Ga3In3AsN5 in Pm, #6 by r²SCAN → energy of formation -0.18 eV per atom
Al2Fe3Si4 in Cmcm, #63 by LDA (remark: doubtful: it includes the strain energy of another functional's geometry) → energy of formation -0.57 eV per atom
PtCd2SSe2 in P-3m1, #164 by r²SCAN → calculated band gap 0.00 eV
Ga2ZnS2TeSe in P1, #1 by HSE06+BSE → median energy of the optical transitions 5.105 eV
ThSF2 in Pmmn, #59 by mTASK (remark: doubtful) → mean electron mass 3.21 electron masses
Ti3ZrO8 in Pm, #6, +2.4% uniaxial strain along [010] by r²SCAN → lattice constant a 4.914 Å, lattice constant b 3.123 Å, lattice constant c 9.638 Å, density 4.074 g/cm³, mean distance to the nearest neighbour 1.948 Å, shortest distance from Ti to its first shell of neighbours 1.879 Å
MoW3O12 in Pmmm, #47, -0.8% biaxial strain in the (010) plane by HSE06@PBE → calculated smallest direct gap 1.960 eV
GeSe2 in P3121 by PET-MAD-S 1.6 (machine-learned potential) (remark: doubtful: the cell is unstable against strain in DFT) → elastic constant C11 -5.54 GPa, elastic constant C12 59.93 GPa, elastic constant C13 10.94 GPa, elastic constant C33 88.42 GPa, elastic constant C44 14.18 GPa